Relaxed structures from a DFT study of randomly placed In atoms on Al sites in CuAl2 (I4/mcm); 6.2 per 100 lattice sites, or 9% of the Al sites

They can include metastable forms, forms that only their symmetry keeps from distorting, and reference structures, such as a clean host or a free molecule. Many lattices were held, and may come from another functional. Learned potentials proposed many of the starting structures, and made any amorphous part.

A periodic cell (127 Al, 70 Cu and 13 In atoms), relaxed in PBEsol with the lattice free:
210
Lattice="-12.1278 -6.0528 4.825 -6.1227 12.181 -4.8782 -3.0541 -9.122 -12.1698" pbc="T T T"
Cu -9.142 3.13 -15.851
Al -8.076 -1.068 -14.586
In -10.052 0.934 -14.636
Cu -9.159 -3.016 -13.396
Cu -12.246 0.025 -13.417
Cu -9.147 3.12 -13.407
Al -4.02 -7.035 -12.167
Al -14.306 -5.085 -12.236
Al -8.024 -4.961 -12.168
Al -17.321 -3.946 -12.2
Al -11.226 -3.941 -12.206
Al -7.083 -2.061 -12.152
Al -19.223 -2.018 -12.213
Al -13.189 -2.007 -12.245
Al -10.118 -0.966 -12.201
Al -16.212 -0.912 -12.211
Al -14.289 0.995 -12.229
Al -8.181 1.006 -12.172
Al -11.263 2.136 -12.167
Al -5.144 -4.001 -12.134
Cu -9.102 -9.154 -10.95
Cu -12.204 -6.093 -10.967
Cu -18.264 -6.026 -10.995
Cu -15.29 -2.965 -11.009
Cu -9.144 -3.039 -10.963
Cu -12.199 0.026 -11.01
Cu -9.16 3.062 -11
Cu -6.088 -6.083 -10.946
Cu -6.174 0.025 -10.945
Al -10.068 0.941 -9.891
Al -10.091 -11.18 -9.751
Al -17.315 -8.134 -9.802
Al -14.232 -7.038 -9.766
Al -16.209 -5.054 -9.814
Al -19.201 -3.925 -9.798
In -13.084 -3.899 -9.794
Al -17.313 -2 -9.791
Al -11.086 -1.94 -9.78
Al -14.32 -0.905 -9.803
Al -16.225 0.996 -9.801
Al -13.195 2.071 -9.84
Al -7.067 2.098 -9.774
Al -11.202 4.055 -9.827
Al -8.198 5.153 -9.8
Al -13.13 -10.072 -9.72
Al -7.04 -10.065 -9.745
Al -11.213 -8.183 -9.707
Al -5.11 -8.133 -9.746
Al -8.118 -7.066 -9.706
Al -10.062 -5.117 -9.719
Al -4.027 -5.127 -9.733
Al -7.066 -4.02 -9.724
Al -5.163 -2.115 -9.695
Al -8.171 -0.983 -9.732
Cu -18.299 -5.998 -8.573
Cu -15.298 -2.993 -8.562
Cu -18.28 0.048 -8.583
Cu -12.251 -0.048 -8.595
Cu -15.297 3.021 -8.591
Cu -9.082 3.097 -8.59
Cu -6.14 6.129 -8.558
Cu -12.149 -12.13 -8.534
Cu -15.177 -9.15 -8.543
Cu -9.119 -9.116 -8.541
Cu -12.137 -6.121 -8.531
Cu -6.078 -6.076 -8.527
Cu -9.126 -3.045 -8.533
Cu -6.104 -0.004 -8.537
Al -7.028 -2.115 -7.365
Al -19.233 -2.011 -7.384
Al -13.194 -2.04 -7.361
Al -10.135 -0.995 -7.358
Al -4.025 -1.015 -7.352
Al -16.239 -0.941 -7.369
Al -14.334 0.938 -7.382
Al -8.177 0.962 -7.424
In -11.167 2.018 -7.394
Al -17.331 2.098 -7.371
Al -5.14 2.075 -7.35
In -13.205 4.07 -7.364
Al -7.064 4.073 -7.383
Al -10.036 5.214 -7.402
Al -14.219 -11.19 -7.319
Al -11.174 -10.084 -7.321
Al -13.101 -8.182 -7.325
Al -7.048 -8.152 -7.328
Al -10.075 -7.055 -7.337
In -16.137 -6.981 -7.336
Al -4.004 -7.036 -7.341
Al -8.153 -5.132 -7.334
Al -2.083 -5.117 -7.32
Al -14.172 -5.024 -7.345
Al -11.175 -4.017 -7.314
Al -5.111 -4.021 -7.308
Al -17.341 -3.944 -7.348
Al -8.151 7.123 -7.333
Cu -18.281 0.039 -6.161
Cu -12.155 -12.137 -6.122
Cu -15.169 -9.157 -6.101
Cu -9.115 -9.119 -6.127
Cu -12.142 -6.141 -6.122
Cu -6.074 -6.089 -6.118
Cu -9.135 -3.107 -6.117
Cu -3.037 -3.052 -6.105
Cu -15.289 -3.003 -6.15
Cu -12.237 -0.055 -6.113
Cu -5.986 -0.029 -6.13
Cu -15.306 3.04 -6.123
Cu -9.079 3.119 -6.133
Cu -6.125 6.124 -6.112
Cu -12.202 6.231 -6.105
Cu -9.134 9.175 -6.107
Al -8.166 -7.034 -4.979
Al -17.318 -2.023 -4.96
Al -16.245 1.013 -4.954
Al -19.223 2.121 -4.96
Al -14.212 -13.075 -4.915
Al -13.109 -10.074 -4.908
Al -11.18 -8.163 -4.91
Al -14.214 -7.06 -4.866
Al -10.069 -5.17 -4.896
Al -16.19 -5.075 -4.905
Al -3.984 -5.112 -4.935
Al -7.048 -4.039 -4.934
In -13.076 -3.942 -4.879
Al -5.06 -2.084 -4.91
Al -11.109 -1.974 -4.894
Al -2.056 -0.998 -4.87
Al -14.325 -0.936 -4.941
In -8.194 -0.893 -4.921
Al -3.949 0.956 -4.884
Al -13.304 1.964 -4.93
In -6.948 2.18 -4.885
Al -17.314 4.04 -4.902
In -11.277 4.021 -4.851
Al -8.194 5.199 -4.891
Al -10.113 7.103 -4.867
Al -7.09 8.171 -4.922
Al -10.19 1.065 -4.805
Al -4.998 4.204 -4.848
Al -14.313 5.203 -4.822
Cu -15.188 -9.116 -3.698
Cu -12.139 -6.135 -3.668
Cu -6.035 -6.021 -3.7
Cu -9.18 -3.122 -3.669
Cu -15.255 -2.995 -3.692
Cu -3.009 -3.028 -3.677
Cu -12.156 -0.004 -3.674
Cu -15.255 3.137 -3.699
Cu -6.126 6.133 -3.664
Cu -9.187 9.139 -3.688
Cu -5.956 0.028 -3.647
Cu -9.122 3.076 -3.627
Cu -3.088 3.071 -3.623
Cu -12.217 6.184 -3.648
Al -13.116 -8.166 -2.476
Al -10.105 -7.07 -2.474
Al -14.284 -5.153 -2.458
Al -4.919 -4.122 -2.467
Al -13.133 -2.038 -2.463
Al -16.324 -1.039 -2.536
Al -3.945 -0.957 -2.45
Al -17.323 2.154 -2.491
Al -7.069 4.09 -2.458
Al -16.191 5.18 -2.473
Al -8.19 7.073 -2.465
Al -11.24 8.211 -2.463
Al -8.18 -5.134 -2.447
Al -11.157 -4.048 -2.448
In -6.952 -2.176 -2.423
Al -0.967 -2.055 -2.432
Al -10.137 -0.994 -2.421
In -14.342 0.938 -2.42
Al -8.217 0.949 -2.39
Al -2.077 0.971 -2.378
Al -11.224 2.088 -2.382
Al -5.065 2.094 -2.414
Al -13.176 4.064 -2.426
Al -4.024 5.139 -2.415
Al -10.094 5.195 -2.387
Al -14.274 7.098 -2.424
Cu -12.13 -6.124 -1.257
Cu -15.237 -2.985 -1.272
Cu -9.162 -3.051 -1.208
Cu -12.144 0.007 -1.204
Cu -6.018 0.011 -1.221
Cu -15.246 3.149 -1.242
Cu -9.186 3.107 -1.229
Cu -3.026 3.051 -1.202
Cu -12.192 6.126 -1.243
Al -17.274 4.08 -0.075
Al -10.069 -5.1 -0.003
Al -7.06 -3.986 0.045
In -13.037 -3.91 -0.039
Al -5.072 -2.061 0.022
Al -11.061 -1.92 0.034
Al -14.258 -0.907 0.04
Al -8.169 -0.925 0.042
Al -2.072 -0.932 -0.041
Al -10.105 0.994 -0.004
Al -3.966 0.965 0.018
Al -16.217 1.055 -0.04
Al -13.129 2.133 0.041
In -6.961 2.182 -0.006
Cu -12.114 -6.094 1.199
Cu -9.104 -3.021 1.219
Cu -12.175 0.043 1.217
Al -11.152 -3.98 2.452
Al -13.105 -2.035 2.45
Cu -12.124 -6.041 3.613

A periodic cell (127 Al, 70 Cu and 13 In atoms), relaxed in PBEsol with the lattice free:
210
Lattice="-2.9724 -3.1246 -12.2539 -3.013 -15.1809 2.3511 -15.1 3.0706 2.5227" pbc="T T T"
Cu -5.921 -6.139 -11.04
Cu -8.964 -3.131 -11.023
Cu -2.978 -3.126 -11.036
Al -6.965 -16.276 -9.885
Al -8.051 -13.2 -9.906
Al -9.941 -11.307 -9.789
Al -6.962 -10.186 -9.826
Al -5.021 -8.224 -9.839
Al -10.99 -8.106 -9.776
In -8.088 -7.072 -9.784
Al -3.907 -5.176 -9.806
Al -10.083 -5.078 -9.787
Al -13.125 -4.207 -9.796
Al -6.926 -4.064 -9.797
In -11.144 -2.175 -9.761
Al -5.046 -2.146 -9.79
Al -14.129 -0.991 -9.759
Cu -9.05 -15.274 -8.646
Cu -12.006 -12.272 -8.584
Cu -5.974 -12.189 -8.636
Cu -9.033 -9.246 -8.569
Cu -15.042 -9.096 -8.569
Cu -18.064 -6.117 -8.559
Cu -12.04 -6.13 -8.552
Cu -5.943 -6.118 -8.579
Cu -2.997 -3.101 -8.599
Cu -15.042 -3.061 -8.547
Cu -8.959 -3.123 -8.549
Al -11.078 -16.223 -7.421
Al -19.049 -14.263 -7.398
Al -12.995 -14.263 -7.378
In -6.887 -14.35 -7.394
Al -16.035 -13.178 -7.388
Al -9.977 -13.189 -7.389
Al -20.15 -11.256 -7.383
Al -8.044 -11.236 -7.371
In -17.201 -10.057 -7.366
Al -5.04 -10.147 -7.397
Al -3.968 -7.132 -7.423
Al -16.006 -7.041 -7.371
Al -17.11 -4.04 -7.361
Al -5.06 -4.049 -7.418
Al -14.107 -11.262 -7.319
Al -11.05 -10.166 -7.335
Al -12.952 -8.189 -7.345
Al -6.923 -8.25 -7.318
Al -19.162 -8.038 -7.316
Al -9.993 -7.112 -7.304
Al -8.063 -5.15 -7.321
Al -14.072 -5.092 -7.333
Al -11.079 -4.058 -7.308
Al -13.011 -2.1 -7.28
Al -6.963 -2.112 -7.326
Al -16.023 -1.016 -7.32
Al -9.959 -0.98 -7.292
Cu -9.076 -15.26 -6.182
Cu -15.085 -15.179 -6.168
Cu -12.029 -12.197 -6.158
Cu -5.987 -12.153 -6.161
Cu -6.012 -6.141 -6.158
Cu -2.996 -3.074 -6.168
Cu -18.093 -12.235 -6.141
Cu -15.023 -9.184 -6.126
Cu -9.021 -9.166 -6.145
Cu -18.07 -6.106 -6.109
Cu -12 -6.086 -6.121
Cu -15.066 -3.058 -6.109
Cu -9.032 -3.063 -6.125
Cu -12.046 -0.028 -6.1
Al -6.979 -16.221 -4.984
Al -11.068 -14.226 -4.959
Al -14.079 -13.162 -4.962
Al -5.09 -8.227 -4.959
Al -8.059 -7.124 -4.969
Al -4.117 -4.984 -4.959
Al -6.97 -4.046 -4.99
Al -5.072 -2.095 -4.983
Al -8.112 -0.952 -4.956
Al -17.125 -14.257 -4.942
Al -5.055 -14.239 -4.943
Al -20.015 -13.293 -4.949
Al -8.114 -13.116 -4.941
Al -15.992 -11.252 -4.872
Al -9.994 -11.195 -4.92
Al -3.968 -11.22 -4.935
Al -19.045 -10.111 -4.869
Al -12.981 -10.129 -4.935
Al -6.991 -10.14 -4.937
Al -17.124 -8.158 -4.865
Al -11.072 -8.182 -4.917
In -14.163 -7.005 -4.866
Al -9.984 -5.133 -4.928
Al -16.124 -5.017 -4.933
Al -12.978 -4.002 -4.885
Al -17.134 -2.075 -4.927
Al -11.098 -2.069 -4.905
Al -14.106 -1.002 -4.906
Al -16.04 0.942 -4.867
Cu -9.025 -15.205 -3.76
Cu -18.081 -12.168 -3.703
Cu -12.039 -12.171 -3.725
Cu -6.033 -12.168 -3.735
Cu -15.077 -9.199 -3.668
Cu -3.021 -9.207 -3.708
Cu -9.016 -9.148 -3.702
Cu -18.111 -6.151 -3.666
Cu -11.991 -6.067 -3.659
Cu -5.992 -6.149 -3.713
Cu -15.012 -3.039 -3.673
Cu -9.118 -3.023 -3.706
Cu -2.989 -3.034 -3.724
Cu -12.016 -0.028 -3.671
Al -5.087 -16.155 -2.625
Al -7 -14.178 -2.558
Al -15.989 -13.125 -2.588
Al -3.977 -13.117 -2.553
Al -13.006 -14.209 -2.532
Al -10 -13.108 -2.533
Al -14.057 -11.181 -2.499
Al -8.074 -11.184 -2.489
Al -17.165 -10.06 -2.522
Al -11.068 -10.119 -2.502
Al -5.058 -10.138 -2.503
Al -6.967 -8.216 -2.479
Al -4.118 -7.251 -2.458
Al -10.134 -7.232 -2.455
In -8.172 -5.217 -2.469
Al -11.141 -4.006 -2.459
In -6.924 -2.125 -2.458
Al -16.12 -1.064 -2.489
In -3.882 -0.863 -2.458
Al -12.972 -8.192 -2.405
Al -16.053 -7.071 -2.4
In -2.083 -5.192 -2.43
Al -14.078 -5.09 -2.402
Al -4.965 -4.155 -2.43
In -17.221 -3.966 -2.426
Al -12.99 -2.066 -2.43
Al -0.922 -2.098 -2.394
Al -10.009 -0.974 -2.444
In -14.173 0.916 -2.385
Cu -9.078 -15.09 -1.34
Cu -18.154 -12.116 -1.289
Cu -12.037 -12.136 -1.281
Cu -6.038 -12.142 -1.288
Cu -3.003 -9.145 -1.267
Cu -15.044 -9.072 -1.249
Cu -9.028 -9.138 -1.245
Cu -12.049 -6.085 -1.217
Cu -5.993 -6.131 -1.207
Cu -14.978 -3.035 -1.198
Cu -9.135 -3.015 -1.201
Cu -3.01 -3.031 -1.191
Cu -12.014 -0.014 -1.175
Cu -6.068 0.103 -1.182
Al -11.106 -14.175 -0.066
Al -4.933 -14.04 -0.074
Al -13.96 -13.254 -0.083
Al -8.104 -13.055 -0.072
Al -3.99 -11.163 -0.055
In -15.969 -11.241 -0.017
Al -10.022 -11.158 -0.033
Al -13.001 -10.079 -0.025
Al -6.982 -10.098 -0.046
Al -11.111 -8.168 -0.022
Al -5.063 -8.18 0.009
Al -17.136 -8.14 0.009
Al -14.089 -7.059 -0.021
Al -8.076 -7.104 -0.024
Al -2.035 -7.102 -0.037
Al -3.948 -5.163 0.03
Al -10.048 -5.073 0.015
Al -12.989 -3.999 0.014
Al -7.011 -4.03 0.028
Al -0.897 -3.975 0.03
Al -5.073 -2.056 0.05
Al -11.125 -2.048 0.015
Al -2.035 -0.953 0.042
Al -8.141 -0.944 0.004
Al -10.037 1.019 0.041
Al -15.986 -5.164 0.081
Al -14.08 -0.99 0.071
Cu -18.192 -12.106 1.22
Cu -12.061 -12.124 1.178
Cu -6.037 -12.134 1.17
Cu -9.018 -9.168 1.194
Cu -3.007 -9.137 1.18
Cu -15.062 -9.046 1.223
Cu -6.071 -6.147 1.218
Cu -12.125 -6.039 1.222
Cu -9.063 -3.034 1.23
Cu -15.02 -3.051 1.269
Cu -12.07 0.038 1.266
Al -6.991 -14.169 2.409
Al -9.988 -13.05 2.353
Al -8.071 -11.158 2.416
Al -14.091 -11.127 2.437
Al -11.091 -10.082 2.417
Al -12.998 -8.148 2.415
Al -16.078 -7.038 2.419
In -9.955 -6.99 2.439
Al -14.132 -5.064 2.442
Al -16.022 -13.08 2.493
Al -17.189 -10.017 2.46
Al -11.14 -3.943 2.456
Al -13.032 -2.012 2.5
Al -14.117 1.023 2.513
Cu -18.104 -12.125 3.649
Cu -12.088 -12.069 3.618
Cu -15.123 -9.128 3.64

A periodic cell (127 Al, 70 Cu and 13 In atoms), relaxed in PBEsol with the lattice free:
210
Lattice="12.2055 -6.1076 -0.0022 -3.0005 -9.0551 12.2114 -2.9908 -9.0449 -12.2017" pbc="T T T"
Cu -2.923 -9.005 -10.979
Al 2.149 -11.149 -9.772
Al -0.889 -10.017 -9.803
Al 7.174 -14.122 -9.725
Al 4.085 -13.04 -9.725
Cu 9.215 -15.129 -8.563
Cu 0.086 -12.103 -8.561
Cu 3.088 -9.084 -8.553
Cu 3.123 -15.095 -8.529
Cu 6.155 -12.092 -8.539
Al 4.077 -11.156 -7.35
Al -1.853 -10.963 -7.381
Al 1.035 -10.05 -7.394
Al -0.94 -8.077 -7.389
Al 7.135 -16.025 -7.347
Al -0.849 -14.179 -7.342
Al 5.189 -14.147 -7.335
Al 2.14 -13.06 -7.323
Al 8.235 -13.066 -7.333
Al 7.105 -10.032 -7.347
Cu 6.188 -18.094 -6.108
Cu 3.126 -15.114 -6.105
Cu 9.217 -15.127 -6.123
Cu 0.077 -12.104 -6.122
Cu 6.163 -12.098 -6.126
Cu 3.13 -9.096 -6.147
Cu 0.013 -5.979 -6.136
Al 1.004 -14.199 -4.953
Al 2.156 -11.163 -4.951
Al 8.237 -11.146 -4.992
Al 5.174 -10.043 -4.974
Al 7.119 -8.105 -4.956
Al 4.073 -7.014 -4.962
Al 7.168 -20.257 -4.902
Al 8.235 -17.153 -4.894
Al 1.99 -17.055 -4.897
Al -0.894 -16.119 -4.87
Al 5.249 -16.026 -4.909
Al 7.148 -14.162 -4.948
Al -1.965 -13.083 -4.89
Al 4.103 -13.081 -4.94
Al -1.04 -10.146 -4.912
In 0.929 -8.182 -4.926
Al -2.038 -6.956 -4.938
Al -0.952 -3.935 -4.941
Cu 6.291 -18.172 -3.656
Cu 3.126 -15.154 -3.687
Cu -2.895 -15.098 -3.674
Cu 9.213 -15.123 -3.684
Cu 0.07 -12.106 -3.689
Cu 6.085 -12.14 -3.711
Cu 3.151 -9.139 -3.691
Cu 9.227 -9.061 -3.701
Cu -0.03 -5.955 -3.681
Al 5.196 -14.197 -2.462
Al 4.18 -11.041 -2.477
In 7.055 -9.965 -2.455
Al 11.276 -8.173 -2.498
Al 5.065 -7.991 -2.463
Al 8.188 -7.007 -2.508
Al 4.22 -4.944 -2.453
Al 5.156 -20.178 -2.37
Al 1.999 -19.287 -2.414
In 4.047 -17.275 -2.395
Al -1.947 -17.177 -2.43
Al 1.021 -16.115 -2.397
Al 7.132 -16.092 -2.41
In -5.055 -16.033 -2.448
Al -0.876 -14.197 -2.417
Al -4.033 -13.16 -2.419
In 2.194 -13.042 -2.45
In 8.289 -12.982 -2.433
In -2.09 -11.177 -2.393
Al 10.319 -10.992 -2.443
Al 0.996 -10.02 -2.44
Al -0.946 -8.067 -2.391
In 2.18 -6.893 -2.439
Al 1 -3.942 -2.437
Cu 3.166 -21.182 -1.199
Cu 0.091 -18.169 -1.196
Cu 6.239 -18.19 -1.171
Cu 3.088 -15.169 -1.159
Cu -2.907 -15.101 -1.186
Cu 9.196 -15.142 -1.157
Cu 0.01 -12.146 -1.165
Cu 6.077 -12.136 -1.183
Cu 3.127 -9.069 -1.213
Cu 9.215 -9.116 -1.211
Cu 6.136 -6.067 -1.226
Cu -0.003 -6.004 -1.192
Cu 3.071 -3.044 -1.225
Al -1.952 -19.108 0.002
Al -0.931 -16.142 0.025
Al 4.224 -13.263 0.049
Al 5.152 -10.038 0.043
Al 7.105 -8.084 0.013
Al 4.074 -6.991 0.035
In 10.053 -6.928 -0.004
Al 2.108 -5.071 0.034
Al 8.033 -4.963 0.017
Al -0.921 -3.967 0.049
Al 5.138 -4.007 0.028
Al 1.025 -2.067 0
Al 5.24 -22.103 0.053
Al 1.081 -20.207 0.061
Al 7.2 -20.207 0.077
Al 4.116 -19.131 0.083
Al -3.86 -17.19 0.058
Al 2.127 -17.22 0.071
Al 8.228 -17.216 0.085
Al 5.21 -16.109 0.092
Al 0.967 -14.254 0.092
Al 7.12 -14.221 0.069
Al -2.031 -13.075 0.073
In 2.207 -11.23 0.073
Al 8.275 -11.214 0.065
Al -0.907 -10 0.097
Al 1.01 -8.103 0.051
Al -1.984 -7.017 0.071
Cu 0.082 -18.154 1.24
Cu -2.964 -15.112 1.245
Cu 6.137 -12.169 1.236
Cu 9.223 -9.13 1.233
Cu 3.093 -9.029 1.249
Cu 6.127 -6.058 1.237
Cu 0.057 -6.042 1.237
Cu 3.084 -3.035 1.212
Cu 3.161 -21.159 1.25
Cu 6.168 -18.164 1.259
Cu 3.097 -15.163 1.258
Cu 9.203 -15.168 1.255
Cu -0.005 -12.125 1.27
Al -5.034 -16.014 2.434
Al 10.165 -11.218 2.413
Al 11.303 -8.151 2.434
Al 4.056 -5.092 2.438
Al 1.038 -3.998 2.413
Al 5.227 -20.222 2.477
Al 2.154 -19.111 2.458
Al -1.976 -17.165 2.458
Al 4.096 -17.21 2.466
Al 1.035 -16.095 2.464
Al 7.135 -16.108 2.485
Al -0.904 -14.173 2.474
Al 5.18 -14.22 2.498
Al 2.097 -13.12 2.496
Al 8.215 -13.126 2.467
Al -3.957 -13.032 2.471
Al 4.05 -11.192 2.501
Al -2.024 -11.122 2.47
Al 0.97 -10.002 2.522
In 7.016 -9.977 2.478
Al -0.944 -8.102 2.468
Al 5.026 -7.99 2.465
Al 2.12 -7.006 2.454
Al 8.204 -6.976 2.484
Cu 6.18 -18.163 3.671
Cu -2.971 -15.092 3.663
Cu 3.106 -15.149 3.671
Cu 6.125 -12.186 3.685
Cu 0.05 -12.098 3.678
Cu -2.996 -9.07 3.675
Cu 3.071 -9.104 3.67
Cu 9.193 -9.044 3.663
Cu 0.069 -6.104 3.654
Al -0.869 -16.037 4.83
Al 7.162 -20.213 4.868
Al 2.162 -17.192 4.861
Al 8.244 -17.218 4.884
Al 5.192 -16.098 4.865
Al 7.145 -14.217 4.875
Al 1.046 -14.149 4.895
Al 4.045 -13.079 4.881
Al -2.016 -13.018 4.868
Al 8.285 -11.254 4.869
Al 2.114 -11.16 4.884
Al 5.095 -10.083 4.899
Al -0.929 -10.039 4.883
Al 1.026 -8.139 4.882
Al 7.099 -8.081 4.89
Al -1.999 -7.045 4.888
Al 4.038 -7.035 4.879
In -0.844 -3.909 4.877
Cu 6.176 -18.144 6.086
Cu 3.121 -15.127 6.081
Cu 6.11 -12.194 6.083
Cu 0.055 -12.085 6.097
Cu -2.988 -9.069 6.094
Cu 3.062 -9.114 6.104
Cu 0.069 -6.119 6.109
Al 7.134 -16.09 7.293
Al 5.176 -14.203 7.299
Al -0.911 -14.109 7.272
Al 2.111 -13.083 7.282
Al 8.195 -13.141 7.265
Al 4.024 -11.205 7.3
Al -1.99 -11.122 7.306
Al 1.033 -10.069 7.331
In 7.025 -10.015 7.279
Al -0.889 -8.172 7.268
Cu 3.127 -15.124 8.513
Cu 6.13 -12.191 8.546
Cu 0.059 -12.099 8.536
Cu -3.008 -9.12 8.512
Cu 3.076 -9.126 8.55
Al 7.148 -14.185 9.723
Al 4.078 -13.081 9.739
Al 2.121 -11.16 9.766
Al -0.903 -10.054 9.751
Cu -2.945 -9.107 10.984
